Simulation summary

Nb3Ta5O12(01-1) surface (space group P1, triclinic)
functional: r2SCAN
remark: may be polar
surface formation energy: 1.5 J m-2

NF3 (space group I23, cubic)
functional: r2SCAN+rVV10
enthalpy of formation: -0.6 eV per atom